| formula | space group | method | E_f [eV per atom] |
|---|---|---|---|
| orthorhombic Pt₃In₈ | Cmmm, No. 65 | DFT (PBE) | -0.36 |